Calculated properties

* monoclinic Pd₃InSi₄ (Pm): DFT (r2SCAN) crystallographic density Dx 6.55 g/cm3, formation energy ΔEcp relative to the most competing phases 67 meV per atom, cohesive energy (E_coh) 4.52 eV per atom, density of states at the Fermi energy 0.24 per eV per atom
* PdZrF8 (Pc): r2SCAN+rVV10 crystallographic density Dx 4.84 g/cm3, formation energy ΔEcp relative to the most competing phases 35 meV per atom, cohesive energy (E_coh) 4.46 eV per atom
* monoclinic (BF₃)(PF₃) (P2₁/m): r2SCAN+rVV10 crystallographic density Dx 2.24 g/cm3, formation energy ΔEcp relative to the most competing phases 30 meV per atom, cohesive energy (E_coh) 4.65 eV per atom
* triclinic W₃Co₂Al (P1̄): DFT (r2SCAN) crystallographic density Dx 14.20 g/cm3, formation energy ΔEcp relative to the most competing phases 63 meV per atom, cohesive energy (E_coh) 6.27 eV per atom, density of states at the Fermi energy 0.44 per eV per atom
* Ag3InGeO5 (P-1): DFT (r2SCAN) crystallographic density Dx 7.21 g/cm3, formation energy ΔEcp relative to the most competing phases 67 meV per atom
* rhombohedral NiHf₂GeTe₅ (R3m): r2SCAN+rVV10 crystallographic density Dx 8.08 g/cm3, formation energy ΔEcp relative to the most competing phases 165 meV per atom, cohesive energy (E_coh) 4.44 eV per atom, density of states at the Fermi energy 0.24 per eV per atom
* orthorhombic Ti₂GeO₅ (Pnma): r2SCAN+U crystallographic density Dx 4.47 g/cm3, formation energy ΔEcp relative to the most competing phases 132 meV per atom
* Ca2RhSi (Cc): DFT (r2SCAN) crystallographic density Dx 3.70 g/cm3, formation energy ΔEcp relative to the most competing phases 23 meV per atom, cohesive energy (E_coh) 4.25 eV per atom, density of states at the Fermi energy 0.48 per eV per atom
* monoclinic Cu₅ScO₄ (P2/c): DFT (r2SCAN) crystallographic density Dx 5.70 g/cm3, formation energy ΔEcp relative to the most competing phases 92 meV per atom, cohesive energy (E_coh) 4.74 eV per atom
* tetragonal Mg₃B₂N₄ (I4̄): DFT (r2SCAN) crystallographic density Dx 2.18 g/cm3, cohesive energy (E_coh) 5.13 eV per atom
* monoclinic Fe₄GeP₃ (Pm): DFT (r2SCAN) crystallographic density Dx 6.79 g/cm3, formation energy ΔEcp relative to the most competing phases 51 meV per atom, cohesive energy (E_coh) 4.39 eV per atom, density of states at the Fermi energy 0.40 per eV per atom
* monoclinic In₂AlAsP₂ (Cc): r2SCAN+rVV10 crystallographic density Dx 4.46 g/cm3, formation energy ΔEcp relative to the most competing phases 19 meV per atom, cohesive energy (E_coh) 3.66 eV per atom
* hexagonal SrIr₅Ge₃ (P6₃/m): DFT (r2SCAN) crystallographic density Dx 14.25 g/cm3, formation energy ΔEcp relative to the most competing phases 41 meV per atom, cohesive energy (E_coh) 5.88 eV per atom, density of states at the Fermi energy 0.47 per eV per atom
* tetragonal ZrCo₂Rh₅ (P4/mmm): DFT (r2SCAN) crystallographic density Dx 10.75 g/cm3, cohesive energy (E_coh) 5.61 eV per atom, density of states at the Fermi energy 0.803 per eV per atom
* tetragonal SrMo₂O₄ (P4/mmm): DFT (r2SCAN) crystallographic density Dx 6.60 g/cm3, formation energy ΔEcp relative to the most competing phases 64 meV per atom, cohesive energy (E_coh) 5.80 eV per atom, density of states at the Fermi energy 0.33 per eV per atom
* ZrCu3 (P21/c), no spin: DFT (r2SCAN) crystallographic density Dx 8.28 g/cm3, cohesive energy (E_coh) 4.51 eV per atom, density of states at the Fermi energy 0.482 per eV per atom